{"formula": "Ni2PdTe4", "sg": "Fd-3m", "xc": "r2SCAN", "per-atom electron population of the occupied Te(5p) states": 4.2, "centre of gravity of the occupied Te 5p states with respect to the Fermi energy [eV]": -3.85}
{"formula": "cubic rubidium hexafluorogermanate", "xc": "r2SCAN", "per-atom electron population of the occupied Rb(4p) states": 6.0, "DOS-weighted average of E − E_VBM over occupied Rb 4p states [eV]": -6.25, "per-atom electron population of the occupied Ge(4s) states": 0.5, "DOS-weighted average of E − E_VBM over occupied Ge 4s states [eV]": -5.91, "per-atom electron population of the occupied Ge(4p) states": 0.7, "DOS-weighted average of E − E_VBM over occupied Ge 4p states [eV]": -3.19}
{"formula": "tetragonal Mg5PdPt4", "sg": "P4/mmm", "xc": "r2SCAN", "per-atom electron population of the occupied Pd(4d) states": 9.6, "centre of gravity of the occupied Pd 4d states with respect to the Fermi energy [eV]": -3.16, "per-atom electron population of the occupied Pt(5d) states": 9.4, "centre of gravity of the occupied Pt 5d states with respect to the Fermi energy [eV]": -3.35}
{"formula": "Sc2AgSn4", "sg": "I4/mmm", "xc": "r2SCAN", "per-atom electron population of the occupied Sn(5p) states": 2.9, "centre of gravity of the occupied Sn 5p states with respect to the Fermi energy [eV]": -3.09}
{"formula": "tetragonal Ca2YSn9", "sg": "P4/mmm", "xc": "r2SCAN", "per-atom electron population of the occupied Y(4d) states": 2.2, "centre of gravity of the occupied Y 4d states with respect to the Fermi energy [eV]": -2.91, "per-atom electron population of the occupied Sn(5s) states": 1.6, "centre of gravity of the occupied Sn 5s states with respect to the Fermi energy [eV]": -7.06, "per-atom electron population of the occupied Sn(5p) states": 2.7, "centre of gravity of the occupied Sn 5p states with respect to the Fermi energy [eV]": -3.11}
{"formula": "rhombohedral YbOCl (ytterbium oxychloride)", "sg": "R-3m", "xc": "r²SCAN+rVV10", "per-atom electron population of the occupied Yb(5d) states": 1.2, "DOS-weighted average of E − E_VBM over occupied Yb 5d states [eV]": -2.97, "per-atom electron population of the occupied Yb(4f) states": 13.1, "DOS-weighted average of E − E_VBM over occupied Yb 4f states [eV]": -1.58, "per-atom electron population of the occupied O(2p) states": 4.9, "DOS-weighted average of E − E_VBM over occupied O 2p states [eV]": -2.43}
{"formula": "monoclinic Ag5MnSe5", "sg": "C2/m", "xc": "r2SCAN", "per-atom electron population of the occupied Ag(4d) states": 9.8, "centre of gravity of the occupied Ag 4d states with respect to the Fermi energy [eV]": -4.14, "per-atom electron population of the occupied Mn(3d) states": 5.3, "centre of gravity of the occupied Mn 3d states with respect to the Fermi energy [eV]": -3.46, "per-atom electron population of the occupied Se(4p) states": 4.8, "centre of gravity of the occupied Se 4p states with respect to the Fermi energy [eV]": -3.20}
{"formula": "Pb2UTeO8", "sg": "P21/c", "xc": "r2SCAN", "per-atom electron population of the occupied U(5f) states": 2.5, "DOS-weighted average of E − E_VBM over occupied U 5f states [eV]": -2.10, "per-atom electron population of the occupied Te(5s) states": 0.7, "DOS-weighted average of E − E_VBM over occupied Te 5s states [eV]": -9.37, "per-atom electron population of the occupied Te(5p) states": 1.2, "DOS-weighted average of E − E_VBM over occupied Te 5p states [eV]": -5.33}